CrMoO6 (space group P4/mmm) (at 7.5 GPa) was studied in r²SCAN+rVV10, where its density of states within about 0.2 eV of the Fermi level equals 0.431 states/eV per atom.
Within TM, tetragonal Ti2Co3Al (space group P4/mmm, no. 123) (under biaxial strain of -2.25% in the (001) plane) is found to have a density of states within about 0.2 eV of the Fermi level of 0.506 states/eV per atom, a spin polarisation near the Fermi level of 61.93 % and a largest spin moment on one atom of 1.032 μB.